First-principles data

formula, space group, system, method, energy relative to the unstrained cell [meV/atom], "mean in-plane stress, positive in tension [GPa]"
Co2ZrGe2, I4/mmm, -0.8% biaxial strain in the (110) plane, PET-OMat-S (machine-learned potential), 1.852, -2.509